* ordered Sn₀.₃₁₂₅Ge₀.₃₇₅Si₀.₃₁₂₅ [P3m1, #156], neutral Sn vacancy (next to 3 Ge and 1 Si), 64 atoms/cell: HISS electronic DOS in a window of about ±0.4 eV centered on the Fermi energy 0.098 states/eV per atom
* InTiHf₂C [P4/mmm, #123], neutral C vacancy, 30 atoms/cell: DFT (r2SCAN) electronic DOS in a window of about ±0.4 eV centered on the Fermi energy 0.695 states/eV per atom
* CoCu3Al [I4mm]: PBEsol+DMFT long-time d-shell moment in the paramagnet (maximum over sites) 1.241 μ_B, maximum short-time (τ = 0) d-shell moment 1.709 μ_B, effective mass enhancement 3.909
* AlCuSTe [I2₁2₁2₁, #24], Cd at the Al position, 1 of 8 replaced: r2SCAN+D3(BJ) ΔE_sub 1.0 eV